## bare monoclinic ZrO2(001), surface Zr atom (bonded to 6 O; 1.1 Å below the surface's top heavy atom; one of 4 alike)
HSE06 ΔSCF on r2SCAN+rVV10 geometries results
remark: its lab check passed, but had no case like this; the surface is metastable, as it has a lower form; less sure for a transition metal in a compound
core-level Zr 3d5/2 binding-energy shift (relative to the substrate's own line): -0.15 eV